Simulation summary

α-cristobalite SiO₂(101) surface with 4.9 single silanol groups per nm², band of the Si-O stretch of OH bonded to Si (mixed with the motion of the slab's own bonds; the 3rd highest in wavenumber of 3 such; one mode per cell) at the reacting site after the step O-H* + Si(nPr)(OMe)3 → O-Si(nPr)(OMe)2* + MeOH, 1.6 nm² cell by rev-vdW-DF2 (remark: not checked against measurements; the product may have lower forms) -> infrared intensity (per cell, field normal to the surface) 26 km/mol